Calculated properties

MS0 gives NiTi₂ScO₆ [#146] (remark: doubtful: it includes the strain energy of another functional's geometry) a heat of formation of -2.95 eV atom⁻¹.

HSE06 predicts that InCa₂BaO₄F [#140] has a heat of formation of -2.71 eV atom⁻¹.

PET-OMat-S (machine-learned potential) predicts that Al₂ZnPt₅ [#65] has a heat of formation of -0.78 eV atom⁻¹.

HSE06 gives Zr₂N₂Te [#164] (remark: doubtful: it includes the strain energy of another functional's geometry) a heat of formation of -1.61 eV atom⁻¹.

rVV10 gives RePt2SSe5 [P3m1] a heat of formation of -0.21 eV atom⁻¹.

r2SCAN predicts that Nb3Fe2Au [P4/mmm] (remark: doubtful: it includes the strain energy of another functional's geometry) has a heat of formation of 0.06 eV atom⁻¹.

PBEsol gives SnAuPd₂ [#123] a heat of formation of -0.38 eV atom⁻¹.

LDA gives Cu₂InSb [#123] a heat of formation of 0.32 eV atom⁻¹.